We ran optB86b-vdW on r2SCAN geometries on dissolved Nb in RhSi (Pnma) (rich limits set by the pure elements or spontaneous vacancies, ignoring other compounds) (remark: the same calculation in r2SCAN missed its lab check; may not be converged with the cell's size; this route is in doubt) and found that its equilibrium activation energy for diffusion by the Rh vacancy mechanism, relative to its most stable site (Rh-rich limit) is 6.21 eV and its Q (V_Rh mechanism, equilibrium, Si-rich, from the most stable site) is 3.53 eV.